{"compound": "Cs2NaMoCl6", "space_group": "R3, No. 146", "method": "r2SCAN+U+rVV10", "remark": "the magnetic order is undecided", "largest atomic moment [μB]": 2.15, "magnetisation [T]": 0.04, "lead of parallel spins over the best other order [meV per magnetic atom]": -40}
{"compound": "Mg6MnVS8", "space_group": "Fm-3m", "method": "PBE", "largest atomic moment [μB]": 4.20, "magnetisation [T]": 0.00, "lead of parallel spins over the best other order [meV per magnetic atom]": -23}
{"compound": "NiFe2F6", "space_group": "C2/m, No. 12", "method": "r2SCAN+U", "largest atomic moment [μB]": 3.51, "magnetisation [T]": 0.00, "lead of parallel spins over the best other order [meV per magnetic atom]": -13.1}
{"compound": "Ca2Fe2O5", "space_group": "Pmc21", "method": "r2SCAN", "largest atomic moment [μB]": 3.69, "magnetisation [T]": 0.00, "lead of parallel spins over the best other order [meV per magnetic atom]": -304, "observed": "Ca2Fe2O5 (Pnma): ordered moment 4.5 μB (for Fe, 4.2 K)"}
{"compound": "CoIr4Al5", "space_group": "R-3m, No. 166", "method": "r2SCAN", "largest atomic moment [μB]": 1.21, "magnetisation [T]": 0.00, "size of the spin polarisation at Fermi level [%]": 0.0, "lead of parallel spins over the best other order [meV per magnetic atom]": -74}
{"compound": "WMn4B5", "space_group": "I4_1/a, No. 88", "method": "r2SCAN", "largest atomic moment [μB]": 2.44, "magnetisation [T]": 1.22, "size of the spin polarisation at Fermi level [%]": 36, "lead of parallel spins over the best other order [meV per magnetic atom]": 9}
{"compound": "NaMn2Pd4O12", "space_group": "P2/m, No. 10", "method": "r2SCAN+U", "remark": "the magnetic order is undecided", "largest atomic moment [μB]": 3.38, "magnetisation [T]": 0.31, "lead of parallel spins over the best other order [meV per magnetic atom]": 0.0}
{"compound": "Mg2MnO4", "space_group": "Cmmm, No. 65", "method": "r2SCAN+U", "largest atomic moment [μB]": 2.65, "magnetisation [T]": 0.00, "lead of parallel spins over the best other order [meV per magnetic atom]": -2.1}
{"compound": "CoNi7", "space_group": "P4/mmm", "method": "PBE", "largest atomic moment [μB]": 1.81, "magnetisation [T]": 0.83, "size of the spin polarisation at Fermi level [%]": 77, "lead of parallel spins over the best other order [meV per magnetic atom]": 66}
{"compound": "Cs13Fe2O5", "space_group": "P222_1, No. 17", "method": "r2SCAN", "largest atomic moment [μB]": 3.11, "magnetisation [T]": 0.01, "size of the spin polarisation at Fermi level [%]": 17, "lead of parallel spins over the best other order [meV per magnetic atom]": -121}
{"compound": "ZnMnGeO4", "space_group": "Pnma", "method": "r2SCAN+U", "largest atomic moment [μB]": 4.23, "magnetisation [T]": 0.00, "lead of parallel spins over the best other order [meV per magnetic atom]": -15}
{"compound": "Nb2FeB2", "space_group": "Pbam, No. 55", "method": "r2SCAN", "largest atomic moment [μB]": 2.39, "magnetisation [T]": 0.00, "size of the spin polarisation at Fermi level [%]": 0.0, "lead of parallel spins over the best other order [meV per magnetic atom]": -32.9}
{"compound": "BaF (barium monofluoride)", "space_group": "Fm-3m, No. 225", "method": "PBE", "largest atomic moment [μB]": 0.13, "magnetisation [T]": 0.16, "size of the spin polarisation at Fermi level [%]": 40, "lead of parallel spins over the best other order [meV per magnetic atom]": 38.8}
{"compound": "CdCl2-type nickel bromide", "method": "r2SCAN", "largest atomic moment [μB]": 1.54, "magnetisation [T]": 0.00, "lead of parallel spins over the best other order [meV per magnetic atom]": -2, "observed": "ordered moment 2 μB (CdCl2 type, for Ni)"}
{"compound": "Tl3CrO4", "space_group": "P2_1, No. 4", "method": "r2SCAN+U", "remark": "the magnetic order is undecided", "largest atomic moment [μB]": 0.78, "magnetisation [T]": 0.07, "lead of parallel spins over the best other order [meV per magnetic atom]": 1}
{"compound": "Na4MnOF4", "space_group": "P3m1, No. 156", "method": "r2SCAN+U", "largest atomic moment [μB]": 3.98, "magnetisation [T]": 0.00}
{"compound": "VCoAs2", "space_group": "P-3m1", "method": "r2SCAN", "largest atomic moment [μB]": 1.68, "magnetisation [T]": 0.00, "size of the spin polarisation at Fermi level [%]": 0.0, "lead of parallel spins over the best other order [meV per magnetic atom]": -32}
{"compound": "K4CrSe2Cl3", "space_group": "P3m1, No. 156", "method": "r2SCAN+rVV10", "remark": "the magnetic order is undecided", "largest atomic moment [μB]": 3.12, "magnetisation [T]": 0.13, "lead of parallel spins over the best other order [meV per magnetic atom]": 0.0}
{"compound": "V2Bi", "space_group": "I4/mmm, No. 139", "method": "r2SCAN", "remark": "the magnetic order is undecided", "largest atomic moment [μB]": 1.90, "magnetisation [T]": 0.00, "size of the spin polarisation at Fermi level [%]": 0.0}
{"compound": "CaFeVO5", "space_group": "P-1, No. 2", "method": "r2SCAN+U", "largest atomic moment [μB]": 3.82, "magnetisation [T]": 0.00, "lead of parallel spins over the best other order [meV per magnetic atom]": -156}
{"compound": "V3GaN", "space_group": "Cmcm, No. 63", "method": "r2SCAN", "remark": "the magnetic order is undecided", "largest atomic moment [μB]": 0.51, "magnetisation [T]": 0.00, "size of the spin polarisation at Fermi level [%]": 0.0, "lead of parallel spins over the best other order [meV per magnetic atom]": -4}
{"compound": "K2ZnFeO4", "space_group": "I-4, No. 82", "method": "r2SCAN", "largest atomic moment [μB]": 2.88, "magnetisation [T]": 0.00, "lead of parallel spins over the best other order [meV per magnetic atom]": -14}
{"compound": "MnIrAl", "space_group": "P6_3/mmc, No. 194", "method": "r2SCAN", "largest atomic moment [μB]": 3.74, "magnetisation [T]": 0.00, "size of the spin polarisation at Fermi level [%]": 0.0, "lead of parallel spins over the best other order [meV per magnetic atom]": -56}
{"compound": "NaMnFeO4", "space_group": "Pc, No. 7", "method": "r2SCAN+U", "remark": "the magnetic order is undecided", "largest atomic moment [μB]": 3.96, "magnetisation [T]": 0.28, "lead of parallel spins over the best other order [meV per magnetic atom]": -29}
{"compound": "CsNi4F12", "space_group": "R3", "method": "r2SCAN+U", "largest atomic moment [μB]": 1.65, "magnetisation [T]": 0.23, "lead of parallel spins over the best other order [meV per magnetic atom]": 13}
{"compound": "Ba4CoTi3O11", "space_group": "P4/mmm, No. 123", "method": "r2SCAN", "largest atomic moment [μB]": 2.45, "magnetisation [T]": 0.00, "lead of parallel spins over the best other order [meV per magnetic atom]": -8}
{"compound": "GdNiAl2", "space_group": "Cmcm, No. 63", "method": "r2SCAN", "largest atomic moment [μB]": 7.10, "magnetisation [T]": 1.19, "size of the spin polarisation at Fermi level [%]": 40, "lead of parallel spins over the best other order [meV per magnetic atom]": 5}
{"compound": "Cs2KCo2O5", "space_group": "Cm, No. 8", "method": "r2SCAN+U", "remark": "the magnetic order is undecided", "largest atomic moment [μB]": 2.87, "magnetisation [T]": 0.05, "lead of parallel spins over the best other order [meV per magnetic atom]": -296}
{"compound": "NaCuRu2O6", "space_group": "C2/m, No. 12", "method": "r2SCAN+rVV10", "largest atomic moment [μB]": 0.62, "magnetisation [T]": 0.00, "size of the spin polarisation at Fermi level [%]": 0.0, "lead of parallel spins over the best other order [meV per magnetic atom]": -13}
{"compound": "rutile molybdenum dioxide", "method": "r2SCAN+U", "largest atomic moment [μB]": 1.24, "magnetisation [T]": 0.67, "size of the spin polarisation at Fermi level [%]": 100, "lead of parallel spins over the best other order [meV per magnetic atom]": 57.9}
{"compound": "Rb2NbCl4F2", "space_group": "C2/m", "method": "r2SCAN+rVV10", "largest atomic moment [μB]": 0.41, "magnetisation [T]": 0.00, "lead of parallel spins over the best other order [meV per magnetic atom]": -4}
{"compound": "FeSi2S5", "space_group": "C222_1, No. 20", "method": "r2SCAN", "largest atomic moment [μB]": 3.20, "magnetisation [T]": 0.00, "lead of parallel spins over the best other order [meV per magnetic atom]": -144}